crystal  case  theory  remark  net spin moment of the cell [μB]  largest spin moment on one atom [μB]
rutile MnF<sub>2</sub>  sulfur-on-fluorine substitution (SF), site fraction 1/16  RPBE  doubtful  0.333  4.620